Calculated properties

## K2MgGeSe3S (space group Cm)
r2SCAN+rVV10 results
formation energy referenced to the I-42m phases of K2MgGeSe4 and K2MgGeS4: 3.873 meV/atom